According to r2SCAN+rVV10, a slab model of the monoclinic ZrO2 (111) surface (P21/c, free-standing, 6 cation layers) (2 substitutional Y (surface-layer Zr site) and 1 V_O per 49 Å² supercell, clean slab) (remark: not checked against measurements) has an E_sol vs. Y2O3 (bixbyite, consumed) and ZrO2 (monoclinic, released) of -0.212 eV per Y and a doping-induced change in the vacuum level difference (dopant-side surface minus opposite surface) of -0.27 eV.
At the one-shot HSE06 on r2SCAN+rVV10 orbitals and geometries level, a suspended 6-cation-layer-thick TiO2 membrane cut parallel to the (101) plane of anatase (I41/amd) (2×1 cell with bare faces: 1 Y substituted for Ti, 1 H_i, 39 Å² cell, dopants in the central layers) (remark: not checked against measurements) shows a solution energy (taking up bixbyite Y2O3 and H2O and giving off rutile TiO2) of 0.710 eV per Y.
According to one-shot HSE06 on r2SCAN+rVV10 orbitals and geometries, an isolated GaN(10-10) slab of 6 cation planes built from the P6_3mc wurtzite phase (2×1 cell, bare, 1 Y_Ga per 33 Å² cell, dopants in the outermost cation layer) (remark: not checked against measurements) has a solution energy (taking up rock-salt YN and giving off wurtzite GaN) of 0.293 eV per Y.